TiAl3-type InPd3 [I4/mmm, tetragonal], Ag_Pd (site 1 of 2), 1 in every 24 substituted by WC => average DOS within approximately ±0.4 eV of the Fermi level 0.512 states/eV per atom
Ga11ZnTi4 [P4mm, tetragonal], Nb_Ti (site 3 of 4), with 25% niobium by r2SCAN+SOC => average DOS within approximately ±0.4 eV of the Fermi level 0.273 states/eV per atom
Co3FeMg2 [R-3m, rhombohedral], neutral Co_Fe, 24-atom simulation cell by DFT-PBEsol => average DOS within approximately ±0.4 eV of the Fermi level 1.086 states/eV per atom, spin polarisation in the vicinity of the Fermi level -43.46 %, total magnetic moment per cell 22.32 Bohr magnetons, maximum atom-resolved spin moment 2.241 Bohr magnetons
Au6Si [P4/mmm, tetragonal], Pt_Au (site 2 of 3), 1 in every 24 substituted by DFT (LDA) => average DOS within approximately ±0.4 eV of the Fermi level 0.345 states/eV per atom
Zn4Cu7Ni [P-1, triclinic], Pt_Cu (next to 7 Cu, 2 Ni and 3 Zn), 1 in every 14 substituted by DFT-r2SCAN => average DOS within approximately ±0.4 eV of the Fermi level 0.347 states/eV per atom
AlPd2ScSr [I-4m2, tetragonal], Sn_Al, 1 in every 5 substituted by DFT-r2SCAN => average DOS within approximately ±0.4 eV of the Fermi level 0.677 states/eV per atom
GaPdRuHf [I-4m2, tetragonal] by r2SCAN+SOC => average DOS within approximately ±0.4 eV of the Fermi level 0.293 states/eV per atom
Y2Hf3Zn2 [R3m], Hg substituting for Zn (next to 4 Hf, 4 Y and 3 Zn), 1 in 8 by DFT-HSE06 => average DOS within approximately ±0.4 eV of the Fermi level 0.548 states/eV per atom
In4Ir2Y3 [P-6, hexagonal] by DFT-HSE06 => average DOS within approximately ±0.4 eV of the Fermi level 0.454 states/eV per atom, GH 39.28 GPa, aggregate Young's modulus Y (VRH) 103.3 GPa, stiffness matrix element C11 144.4 GPa, stiffness matrix element C12 54.54 GPa, stiffness matrix element C13 83.82 GPa
GaZn8Ag2 [C2/m, monoclinic] by DFT (LDA) => average DOS within approximately ±0.4 eV of the Fermi level 0.276 states/eV per atom
NiPt9Ta2 [P4/mmm, tetragonal] by GAM => average DOS within approximately ±0.4 eV of the Fermi level 0.756 states/eV per atom, spin polarisation in the vicinity of the Fermi level -41.83 %, maximum atom-resolved spin moment 0.807 Bohr magnetons
Y5S7 [C2/m, monoclinic], P_S (site 2 of 4), 1 in every 21 substituted by DFT-PBEsol => average DOS within approximately ±0.4 eV of the Fermi level 0.129 states/eV per atom